Computed values

- bare Cu(111), H2 adsorbed on a full inhibitor layer of HCOOH (bound by HCOOH → CHO2* + ½ H2; 6.7 per nm²), 1.48 nm² cell: r²SCAN+rVV10 shortest hydrogen–oxygen distance, from the molecule to the surface 2.53 Å, net Bader charge on the adsorbed molecule 0.00 e
- isolated system of one neutral hydrogen atom and one neutral hafnium atom, lowest electronic state found, head-on collision, by centre-of-mass energy: scalar-relativistic LDA (remark: not checked against measurements; lacks spin-orbit coupling, which matters here) distance of closest approach r0 at E = 1 eV 1.213 Å, distance of closest approach r0 at E = 3 eV 1.132 Å, distance of closest approach r0 at E = 10 eV 0.964 Å, distance of closest approach r0 at E = 30 eV 0.760 Å, distance of closest approach r0 at E = 100 eV 0.539 Å